DFT results

At the r2SCAN+rVV10 level, the reaction O-H* + SiH4 → O-SiH3* + H2 (first ligand exchange) on OH-terminated amorphous SiO₂ (4.1 OH/nm²) (1.45 nm² surface cell) (remark: one patch of a glass that a learned potential made) shows a minimum possible magnitude of the imaginary frequency at the saddle point of 1025 1/cm.